DFT results

Task: estimate the HSE06+D3 result for a 2D slab of ZnSr₂O₂I₂ (I4/mmm) (1 monolayer).
Answer: conduction band minimum below the vacuum level 3.0 eV

Task: estimate the vdW-DF-cx result for a (100) film of MoAl (about 8 Å thick, with Si for the outermost Al).
Answer: vacuum work function 4.0 eV

Q: What does r²SCAN give for ZnLa₂Ca (P4mm)?
A: The theoretical band-gap energy is 0.0 eV.

Q: What does mBEEF give for Va_Zn⁰ (site 1 of 2) in ZnCaGe (P6̄m2) (36 atoms/cell) (remark: doubtful: the average over energy may be far from the value at the Fermi level itself, and can even change the other way)?
A: The near-Fermi-level density of states (DOS, window half-width ≈ 0.4 eV) is 0.275 states/eV per atom.